DFT results

Task: estimate the TASK on r²SCAN geometries result for bulk SnO$_{2}$ (P42/mnm) in which P substitutes for 4.17 mol% of the Sn (dopant density 1.1×10²¹ cm⁻³) (periodic charge-neutral doping, pristine r2SCAN lattice constants, SOC not included) (remark: not checked against measurements).
Answer: height of the Fermi level above the conduction band bottom for rigid-band doping of the pure crystal to the same free-electron density 1.210 eV and rigid-band density of states at the Fermi level of the undoped host at the same electron concentration 1.8e+21 per eV per cm³

Task: estimate the LAK on r²SCAN geometries result for R3m InGaZnO$_{4}$ with Si substituted for 6.25% of the Zn atoms (7.7×10²⁰ cm⁻³) (host crystal with unmixed Ga and Zn layers at its undoped r2SCAN lattice constants, regularly spaced neutral dopants on sites with mirror symmetry only, without spin-orbit effects) (remark: not checked against measurements).
Answer: E$_{F}$ − E$_{C}$ 1.379 eV